Computed values

compound	space group	theory	result
ordered Rb0.5Na0.5InI4	#147	r2SCAN+rVV10	per-atom electron population of the occupied Rb(4p) states 6.0; normalized first moment of the occupied Rb 4p projected density of states about the VBM -10.31 eV; per-atom electron population of the occupied In(5s) states 1.0; normalized first moment of the occupied In 5s projected density of states about the VBM -5.60 eV; per-atom electron population of the occupied In(5p) states 1.6; per-atom electron population of the occupied I(5p) states 5.3
CaZr4Ir5	#123	r2SCAN	per-atom electron population of the occupied Zr(4d) states 3.0; band center ε_4d − E_F of occupied Zr states -3.59 eV; per-atom electron population of the occupied Ir(5d) states 8.1; band center ε_5d − E_F of occupied Ir states -3.24 eV
Rb2TlGaF6	#225	r2SCAN	per-atom electron population of the occupied Ga(4s) states 0.4; normalized first moment of the occupied Ga 4s projected density of states about the VBM -6.39 eV; per-atom electron population of the occupied Ga(4p) states 0.6; normalized first moment of the occupied Ga 4p projected density of states about the VBM -4.34 eV; per-atom electron population of the occupied F(2p) states 5.6; normalized first moment of the occupied F 2p projected density of states about the VBM -2.99 eV
AuAsAt	#2	r2SCAN+rVV10	per-atom electron population of the occupied At(6p) states 5.2; normalized first moment of the occupied At 6p projected density of states about the VBM -2.37 eV
Sr4Pd4Si3	#15	r2SCAN	per-atom electron population of the occupied Pd(4d) states 9.4; band center ε_4d − E_F of occupied Pd states -3.50 eV; per-atom electron population of the occupied Si(3p) states 3.4; band center ε_3p − E_F of occupied Si states -2.60 eV
WMo2	#65	r2SCAN	per-atom electron population of the occupied W(5d) states 4.8; band center ε_5d − E_F of occupied W states -3.09 eV; per-atom electron population of the occupied Mo(4d) states 5.2; band center ε_4d − E_F of occupied Mo states -3.02 eV
Y3Mg9Pd2	#71	r2SCAN	per-atom electron population of the occupied Y(4d) states 2.5; band center ε_4d − E_F of occupied Y states -1.38 eV; per-atom electron population of the occupied Pd(4d) states 9.5; band center ε_4d − E_F of occupied Pd states -3.21 eV
Mn2FeInC	#123	r2SCAN	per-atom electron population of the occupied Mn(3d) states 5.6; band center ε_3d − E_F of occupied Mn states -3.08 eV; per-atom electron population of the occupied Fe(3d) states 6.6; band center ε_3d − E_F of occupied Fe states -2.80 eV; per-atom electron population of the occupied In(5s) states 1.3; band center ε_5s − E_F of occupied In states -6.98 eV
K3La2YO6	#12	r2SCAN	per-atom electron population of the occupied Y(4d) states 1.2; normalized first moment of the occupied Y 4d projected density of states about the VBM -1.40 eV; per-atom electron population of the occupied O(2p) states 5.0; normalized first moment of the occupied O 2p projected density of states about the VBM -0.97 eV
Rh3PdSn2	#65	r2SCAN	per-atom electron population of the occupied Sn(5p) states 2.5; band center ε_5p − E_F of occupied Sn states -4.35 eV
Tl3Bi2InSe6	#12	r2SCAN+rVV10	per-atom electron population of the occupied Tl(6s) states 1.9; normalized first moment of the occupied Tl 6s projected density of states about the VBM -4.70 eV; per-atom electron population of the occupied Tl(6p) states 1.0; per-atom electron population of the occupied Bi(6s) states 2.0; normalized first moment of the occupied Bi 6s projected density of states about the VBM -10.32 eV; per-atom electron population of the occupied Bi(6p) states 2.3
Ta6WFe5	Cmmm	r2SCAN	per-atom electron population of the occupied Ta(5d) states 4.0; band center ε_5d − E_F of occupied Ta states -2.70 eV; per-atom electron population of the occupied W(5d) states 5.2; band center ε_5d − E_F of occupied W states -2.44 eV; per-atom electron population of the occupied Fe(3d) states 6.8; band center ε_3d − E_F of occupied Fe states -2.09 eV
CsAgZrSe2S	#11	r2SCAN+rVV10	per-atom electron population of the occupied Cs(5p) states 6.0; normalized first moment of the occupied Cs 5p projected density of states about the VBM -8.39 eV; per-atom electron population of the occupied Ag(4d) states 9.8; normalized first moment of the occupied Ag 4d projected density of states about the VBM -3.97 eV; per-atom electron population of the occupied Zr(4d) states 2.6; per-atom electron population of the occupied Se(4p) states 4.8
C4H6N3NaO6	P21/c	r2SCAN+rVV10	per-atom electron population of the occupied H(1s) states 0.4; normalized first moment of the occupied H 1s projected density of states about the VBM -6.63 eV
Hf2Cu3Ga	#69	r2SCAN	per-atom electron population of the occupied Hf(5d) states 3.2; band center ε_5d − E_F of occupied Hf states -2.45 eV; per-atom electron population of the occupied Cu(3d) states 9.6; band center ε_3d − E_F of occupied Cu states -3.44 eV; per-atom electron population of the occupied Ga(4s) states 1.2; band center ε_4s − E_F of occupied Ga states -7.05 eV
Rh3InSnS2	#166	r2SCAN	per-atom electron population of the occupied Rh(4d) states 8.2; normalized first moment of the occupied Rh 4d projected density of states about the VBM -2.84 eV; per-atom electron population of the occupied In(5s) states 1.2; normalized first moment of the occupied In 5s projected density of states about the VBM -5.78 eV; per-atom electron population of the occupied In(5p) states 1.7; normalized first moment of the occupied In 5p projected density of states about the VBM -3.68 eV